First-principles data

| Compound | Symmetry | System | Theory | Work function [eV] |
|---|---|---|---|---|
| Ta6Mo | R-3 | (10-10) surface, 10.5 Å film | DFT (PBEsol) | 4.42 |
| Y₄Ge₂N | I4/mmm | (001) surface, 15.1 Å film | r2SCAN meta-GGA | 2.70 |
| RhPt3In | Cmcm | (001) surface, 5.9 Å film | rev-vdW-DF2 | 5.36 |
| VMoSeTe₃ | C2/m | sheet, 2 layers | DFT-LDA | 5.08 |